Computed values

We ran GGA-PBEsol on Ti4CN3 (space group C2/m, No. 12) and found that its formation energy per atom is -1.73 eV per atom.
When the (100) D022 TiAl3 surface (space group I4/mmm, No. 139) (7.6 Å thick) is calculated with GGA-PBEsol, the γ_surf is 1.99 J m⁻².
When Bi_Ge in rhombohedral CsGeBr3 (space group R3m, No. 160) (substitution level 1/7) is calculated with GGA-PBEsol, the energy of substitution is 0.78 eV.
When Mn substituting for Zn in Cd2ZnS3 (space group P3m1) (1 in 4) is calculated with LDA, the energy of substitution is 0.59 eV.
We ran GGA-PBEsol on the (11-20) RbGdSe2 surface (space group R-3m, No. 166) (4.2 Å thick) and found that its electron affinity (EA) is 3.19 eV.
We ran PBE+rVV10L on the (110) Li2Au5 surface (space group C2/m, No. 12) (8.0 Å thick) (remark: doubtful) and found that its mean density of states in a window of roughly ±0.2 eV centred on EF is 0.274 states/eV per atom.
When cubic antiperovskite Na3OBr is calculated with PET-MAD-S 1.6 (machine-learned potential), the volume is 18.7 Å3/atom.
When L11 NiCu is calculated with GGA-PBE, the volume is 11.3 Å3/atom.
We ran GGA-PBEsol on a neutral Cl vacancy (site 1 of 2) in tetragonal CsAuCl3 perovskite (space group I4/mmm) (30-atom cell) (remark: doubtful) and found that its total magnetic moment per cell is 0.104 μ_B and its largest atomic spin magnetic moment is 0.023 μ_B.
We ran HSE06@PBE on a 2D form of In6Se5S (space group Cm, No. 8) (2L) (remark: doubtful) and found that its electron affinity (EA) is 4.45 eV.
When ordered Hf0.5Zr0.5Si0.5Ge0.5O4 (space group I-4m2, No. 119) is calculated with MACE-MPA-0 (machine-learned potential), the second-order elastic constant C44 is 85.43 GPa, the highest Γ-point phonon frequency of the simulation cell is 931.9 1/cm, the energy of mixing ΔE_mix (reference states: HfZrSi2O8 and HfZrGe2O8, both in space group I-4m2) is 4.673 meV atom⁻¹, the Poisson's ratio (Voigt–Reuss–Hill average) is 0.312, the polycrystalline longitudinal elastic wave velocity vl is 7.293 km/s and the transverse acoustic velocity vT in polycrystalline form is 3.812 km/s.
When Al_Si (site 4 of 4) in ordered Sn0.2Si0.8C (space group R3m, No. 160) (substitution level 1/16) is calculated with r²SCAN (remark: doubtful: it includes the strain energy of another functional's geometry), the energy of substitution is 0.77 eV.
When ordered Mg0.5Zn0.5O (space group P3m1, No. 156) is calculated with SevenNet-l3i5 (machine-learned potential), the second-order elastic constant C44 is 42.38 GPa, the Poisson's ratio (Voigt–Reuss–Hill average) is 0.341, the polycrystalline longitudinal elastic wave velocity vl is 6.573 km/s, the transverse acoustic velocity vT in polycrystalline form is 3.230 km/s and the ΘD (elastic) is 467.4 K.
When RuIrO4 (space group P-42_1m, No. 113) is calculated with TPSS, the mean density of states in a window of roughly ±0.4 eV centred on EF is 0.473 states/eV per atom.
We ran r²SCAN on neutral Zr_i in t-ZrO2 (supercell of 24 atoms, under oxygen-rich conditions) and found that its E_f is 14.73 eV.
We ran LDA on neutral Te_i in ordered MoSe1.5Te0.5 (space group P3m1, No. 156) (24-atom supercell, referenced to the pure elements) (remark: doubtful: it includes the strain energy of another functional's geometry) and found that its E_f is 4.06 eV.
We ran PET-OMat-S (machine-learned potential) on neutral v_C (site 3 of 3) in Hf2Ti4C3N3 (space group P1, No. 1) (24-atom supercell, referenced to the pure elements) and found that its E_f is 1.25 eV.
When ordered ZnS0.5Se0.5 (space group P3m1, No. 156) is calculated with GGA-PBEsol, the calculated widest band gap in the vicinity of the Fermi level is 1.427 eV and the calculated E_LUMO − E_HOMO is 1.427 eV.
We ran SevenNet-l3i5 (machine-learned potential) on neutral O_i in BaSr2Ti3O9 (space group P4/mmm, No. 123) (30-atom supercell, referenced to the pure elements) (remark: doubtful: the cell's symmetry or starting geometry may have kept it from a lower structure) and found that its E_f is 4.37 eV.
We ran GGA-PBEsol on Mg3ZnS3O (space group Amm2) (remark: doubtful: the cell and its end members may not have kept one structure) and found that its energy of mixing ΔE_mix (reference states: Mg3ZnO4 and Mg3ZnS4, both in space group Cmmm) is 42.66 meV atom⁻¹.
We ran revPBE on ZrPtSi2 (space group Pmc2_1, No. 26) and found that its mean density of states in a window of roughly ±0.2 eV centred on EF is 0.501 states/eV per atom.
We ran GGA-PBEsol on C substituting for N (next to 6 Hf) in Hf3TiN4 (space group R-3m) (25% C) and found that its mean density of states in a window of roughly ±0.4 eV centred on EF is 0.310 states/eV per atom.
We ran GGA-PBEsol on a 2D form of SbAsO4 and found that its electron band mass is 0.57 mₑ.
When the (100) rutile RuO2 surface (6.7 Å thick) is calculated with GGA-PBEsol, the mean density of states in a window of roughly ±0.2 eV centred on EF is 0.691 states/eV per atom.
We ran GFN1-xTB (tight binding) on ordered In0.5Ga0.5P0.75As0.25 (space group Cmm2, No. 35) and found that its bulk elastic modulus is 70 GPa.
We ran GGA-PBE on a neutral O interstitial in ScZnInO4 (space group R3m) (28-atom cell, from the pure elements) and found that its E_f is 1.14 eV.
When Ta6Ni16Si7 (space group Fm-3m, No. 225) is calculated with LDA (remark: doubtful: it includes the strain energy of another functional's geometry), the formation energy per atom is -0.68 eV per atom.
When PtRhCo4Ni2Al8 (space group I4/mmm) is calculated with LDA (VWN), the magnetization M is 0.09 Bohr magnetons per atom.
When Nb_Ta in Sr2TiTaO6 (space group I4/m, No. 87) (substitution level 1/4) is calculated with GGA-PBE, the mean density of states in a window of roughly ±0.4 eV centred on EF is 0.210 states/eV per atom.
When the (11-20) MnBi surface (space group P6_3/mmc, No. 194) (8.6 Å thick) is calculated with MACE-MPA-0 (machine-learned potential), the γ_surf is 0.81 J m⁻².
We ran vdW-DF-cx on a 2D form of Hf2ZrS6 (space group C2/m, No. 12) (2L) and found that its electron affinity (EA) is 5.38 eV.
We ran GGA-PBE on the (111) surface of diamond cubic Si (space group Fd-3m) (6.3 Å film, hydrogen-capped) and found that its calculated direct gap Eg,dir is 2.006 eV. In the lab, bulk Si (diamond, Fd-3m) shows a smallest direct gap of 3.4 eV (approximate).